First-principles data

PBE predicts that Cu2ZrSb2 (#164) (remark: doubtful: it includes the strain energy of another functional's geometry) has an enthalpy of formation of -0.20 eV/atom.
LAK predicts that Pt2SSe3 (Pm) (Pm order with 33% unlike pairs) (remark: doubtful: it includes the strain energy of another functional's geometry) has an enthalpy of formation of -0.42 eV/atom.
PBE gives HgGa2As2 (Cmmm) (remark: doubtful: it includes the strain energy of another functional's geometry) an enthalpy of formation of 0.10 eV/atom.
PBEsol predicts that Li2BiNbO6 (R-3) (remark: doubtful: it includes the strain energy of another functional's geometry) has an enthalpy of formation of -1.96 eV/atom.
PBEsol gives CaZrPt6B (P4mm) an enthalpy of formation of -0.85 eV/atom.
r2SCAN gives ScInN2 (#166) (remark: doubtful: it includes the strain energy of another functional's geometry) an enthalpy of formation of -1.03 eV/atom.
PBE predicts that TiS (#166) has an enthalpy of formation of -1.34 eV/atom. Measurements on TiS (P63/mmc) find a formation enthalpy of -65 kcal/mol (298 K).
PET-OMat-S (machine-learned potential) predicts that In2GaP2As (#8) has an enthalpy of formation of -0.25 eV/atom.
PBE+U gives Cu2PtV2O7 (#74) an enthalpy of formation of -1.59 eV/atom.
r2SCAN gives ThSb2 (#129) an enthalpy of formation of -0.93 eV/atom.
PBE+U predicts that Gd3Ni8Al (#194) has an enthalpy of formation of -0.39 eV/atom.
PBE predicts that Al3N2Sb (#156) has an enthalpy of formation of -0.74 eV/atom.
MACE-MPA-0 (machine-learned potential) gives ScTaO4 (#119) an enthalpy of formation of -3.37 eV/atom.
MACE-MPA-0 (machine-learned potential) gives Co4SiGe3 (R3) an enthalpy of formation of -0.29 eV/atom.
SevenNet-0 (machine-learned potential) gives Ta2Nb2TiMoN6 (#174) an enthalpy of formation of -0.86 eV/atom.
PBEsol gives PdNiSi2 (Pmc21) (remark: doubtful: it includes the strain energy of another functional's geometry) an enthalpy of formation of -0.58 eV/atom.